Compound; Case; Theory; Remark; E_vac − E_CBM [eV]
GaAl5Se6; two-dimensional (2D) nanosheet; PBE0@PBE; doubtful; 3.16